We ran r2SCAN on orthorhombic zirconium tantalum germanide (Zr2Ta4Ge5) [Ibam] (no spin) and found that its E_form is -0.6 eV atom⁻¹.

When bixbyite-type Tm2S3 is calculated with r2SCAN (remark: 4f moments left out), the magnetic moment per atom is 0.0 μB/atom.